Calculated properties

Task: estimate the hybrid DFT (HSE06) result for Ba2MgCdPt4In2 in C222.
Answer: mean atomic volume 23.8 Å³ per atom

Q: What does DFT (r2SCAN) give for LaPdAs in P6_3/mmc?
A: The cell length a is 4.407 angstrom, the c lattice constant is 8.006 angstrom, the theoretical density is 7.898 g cm⁻³ and the ⟨dNN⟩ is 2.775 angstrom.

Task: estimate the DFT (r2SCAN) result for YRuIr in Imma.
Answer: mean atomic volume 17.7 Å³ per atom

Task: estimate the r2SCAN+D3(BJ) result for Y3Lu3WO12 in R3 (remark: doubtful).
Answer: harmonic mean of the directional hole effective masses 2.312 m_e